First-principles data

Task: estimate the r²SCAN+rVV10 result for BiCrSe3 in P21/m.
Answer: bulk modulus B0 36 GPa

Q: What does r2SCAN give for Ga6 Mg5 Zn1 in #71?
A: The 3d orbital population per Zn atom (occupied states) is 10, the EF-referenced center of mass of the occupied Zn 3d partial DOS is -7.71 eV, the 4s orbital population per Ga atom (occupied states) is 1.5, the EF-referenced center of mass of the occupied Ga 4s partial DOS is -6.04 eV, the 4p orbital population per Ga atom (occupied states) is 2.7 and the EF-referenced center of mass of the occupied Ga 4p partial DOS is -3.30 eV.

Task: estimate the r2SCAN result for MgAgAu4Al2 in R-3m.
Answer: Vzz(Mg) -0.22 ×10²¹ V/m², Mg-site field-gradient asymmetry parameter 0.00, Mg quadrupolar coupling magnitude 1.07 MHz, max. NQR freq. (Mg) 0.322 MHz, Vzz(Ag) 0.74 ×10²¹ V/m² and Ag-site field-gradient asymmetry parameter 0.00

Task: estimate the r2SCAN result for La2Mn3CuGe4 in P-4m2.
Answer: net spin moment 0.00 Bohr magnetons per atom

Task: estimate the r2SCAN result for Zr2WNi in P4/mmm.
Answer: bare Drude plasma energy 4.74 eV, minimum unscreened plasma energy over polarizations 4.42 eV, lowest-energy plasmon 19.31 eV, LSPR quality factor −ε′/ε″ (λ = 633 nm) 0.08, solar absorptivity of the opaque material 38 % and luminous transmittance T_lum for a 10 nm thin film 20 %

Q: What does r²SCAN+rVV10 shifted to the HSE06 gap give for F1 Se2 in #1?
A: The computed E_onset − Eg is 0.58 eV, the absorption threshold for vertical transitions at α = 10 μm⁻¹ is 1.82 eV, the coefficient of direct absorption for 589 nm light is 21 per μm and the theoretical maximum power conversion efficiency of a 0.5 μm thick solar cell from direct absorption is 16.7 %.

Task: estimate the r2SCAN result for Ag6 La1 Si2 in #123.
Answer: Vzz(La) 4.18 ×10²¹ V/m², La-site field-gradient asymmetry parameter 0.00, La quadrupolar coupling magnitude 20.8 MHz, max. NQR freq. (La) 4.46 MHz, Vzz(Si) 2.13 ×10²¹ V/m² and Si-site field-gradient asymmetry parameter 0.00

Task: estimate the r2SCAN result for C2 Cu1 S1 Ti4 in #187.
Answer: Vzz(S) 2.68 ×10²¹ V/m², S-site field-gradient asymmetry parameter 0.00, S quadrupolar coupling magnitude 4.50 MHz and max. NQR freq. (S) 2.25 MHz

Q: What does r2SCAN give for Gd2 Na1 O6 Os1 in #14?
A: The ΔHf is -2.61 eV per atom.

Q: What does r2SCAN give for Ag1 Al4 Ga1 in #13?
A: The Vzz(Ag) is 2.42 ×10²¹ V/m², the Ag-site field-gradient asymmetry parameter is 0.62, the Vzz(Ga) is 0.75 ×10²¹ V/m², the Ga-site field-gradient asymmetry parameter is 0.93, the Ga quadrupolar coupling magnitude is 3.08 MHz and the max. NQR freq. (Ga) is 1.75 MHz.

Q: What does r2SCAN give for Au1 Cu2 Sn1 in #40?
A: The computed energy gap is 0.00 eV.

Task: estimate the r2SCAN result for Cu5 Pt3 in #65.
Answer: mean net atomic charge of Pt from Bader analysis -0.51 e and mean net atomic charge of Cu from Bader analysis 0.31 e

Task: estimate the r²SCAN+rVV10 result for C11H17FN8O3 in #2.
Answer: nearest-neighbour bond length d(H–N) 1.01 angstrom, nearest-neighbour bond length d(C–H) 1.08 angstrom, nearest-neighbour bond length d(C–O) 1.24 angstrom, nearest-neighbour bond length d(C–N) 1.32 angstrom, closest C–C contact distance 1.35 angstrom and nearest-neighbour bond length d(C–F) 1.35 angstrom

Task: estimate the r²SCAN+rVV10 result for Bi4 Pd1 Pt1 in #14.
Answer: bulk modulus B0 90 GPa

Task: estimate the r2SCAN result for Ni1 Pt2 Si4 in #166 (remark: metallic, and in good metals electrons carry most of the heat).
Answer: B/G 3.65, longitudinal sound velocity 5.18 km/s, transverse elastic wave velocity vt 2.32 km/s, Debye-averaged speed of sound 2.62 km/s, ΘD 317 K and lower limit of lattice thermal conductivity 0.90 W/m-K

Q: What does r2SCAN give for In2 Mg2 Ni3 in #160?
A: The modulus of rigidity (G) is 51.6 GPa, the modulus of elasticity in tension is 132 GPa, the Poisson's ratio is 0.28, the ρ_calc is 6.72 g/cc, the modulus of hydrostatic compression is 97.9 GPa and the universal anisotropy factor AU is 0.10.

Task: estimate the r2SCAN result for Br2 Np1 O6 Pu1 in #12.
Answer: modulus of the Np atomic spin moment with SO coupling 0.19 μB, modulus of the Pu atomic spin moment with SO coupling 1.44 μB and spin contribution to the total magnetic moment with SOC 2.01 μB per formula unit

Task: estimate the r²SCAN + SOC result for Au1 Fe1 Mn2 N1 in #123.
Answer: orbital moment per Au atom (M ∥ a) 0.067 μB and orbital moment per N atom (M ∥ a) -0.002 μB

Q: What does r²SCAN+rVV10 give for Cl6 Eu1 K2 Li1 in #225?
A: The electron effective mass is 5.30 m_e.

Task: estimate the r2SCAN result for Ir4 Pt1 V5 in #123.
Answer: worst-axis resistivity scaling figure of merit ρ0 × λ 13.9 ×10⁻¹⁶ Ω m²

Q: What does r2SCAN give for Cr1 Ge1 Ir2 in #139?
A: The ε1 at 633 nm is 18 and the Im(ε) at 633 nm is 34.

Q: What does r2SCAN give for RbC4O2N2H3S in #12?
A: The modulus of rigidity (G) is 6.9 GPa, the modulus of elasticity in tension is 18.4 GPa, the Poisson's ratio is 0.33, the ρ_calc is 2.25 g/cc, the modulus of hydrostatic compression is 14.0 GPa and the universal anisotropy factor AU is 18.

Task: estimate the HSE06 result for Cu1 F1 Se1 in #31.
Answer: computed energy gap 0.00 eV

Task: estimate the r2SCAN result for B6 Ni3 Tb2 in #65.
Answer: elastic constant C11 360 GPa, elastic constant C12 117 GPa, elastic constant C13 114 GPa, elastic constant C22 418 GPa, elastic constant C23 92.7 GPa and elastic constant C33 354 GPa